Within LDA, CdTiO2S (#123) is found to have a mean atomic volume of 14 Å3/atom.
Within LDA, CoNiAl2 (P4/mmm) (at 12 GPa) is found to have a mean atomic volume of 11 Å3/atom.
BaFe2NbO6 (R3) was studied in PBEsol, where its mean atomic volume equals 12 Å3/atom.
CdIn2SiO6 (I4/m) was studied in MACE-MPA-0 (machine-learned potential), where its mean atomic volume equals 12 Å3/atom.
CoPd2NiAl4 (#107) was studied in SevenNet-l3i5 (machine-learned potential), where its mean atomic volume equals 13 Å3/atom.
TiMoS4 (#187) (uniaxial strain ε = +0.75% along [1-100]) was studied in PBE+D3(BJ), where its mean atomic volume equals 18 Å3/atom.
Within GFN1-xTB (tight binding), Ge5Si (#156) (+2.25% biaxial strain parallel to (11-20)) is found to have a mean atomic volume of 25 Å3/atom.
Within PBE, MgZnO2 (#123) (uniaxial strain ε = -3% along [100]) is found to have a mean atomic volume of 10 Å3/atom.